compound & system & method & remark & core-level Ir 4f7/2 binding energy (from the Fermi level, calibrated to one measured line) [eV] & core-level Ir 4f7/2 binding-energy shift (relative to the substrate's own line) [eV] \\
\hline
adsorbate-free Ir(111) & surface Ir atom (bonded to 9 Ir, and to Si of the adsorbate; level with the adsorbate-free surface's top heavy atom) beside intact adsorbed SiCl4, areal coverage of 0.98 per square nanometer & RPBE ΔSCF on r²SCAN+rVV10 geometries & its lab check passed, but had no case like this; at best metastable, as a reacted form is lower & 60.52 & -0.29 \\